{"compound": "bare Mo(110)", "system": "surface Mo atom (bonded to H and 10 Mo, and to C of the adsorbate; level with the adsorbate-free surface's top heavy atom; one of 2 alike) beside reacted EtI (split into C2H5 (on Mo) and I (on Mo)), coverage 0.89 per nm²", "method": "RPBE ΔSCF on r2SCAN+rVV10 geometries", "remark": "its lab check passed, but had no case like this; other products may be lower", "binding energy E_b of the molybdenum 3d5/2 level with respect to the Fermi energy after calibration to one experimental line [eV]": 227.69, "Mo 3d5/2 CLS relative to the substrate component [eV]": -0.21}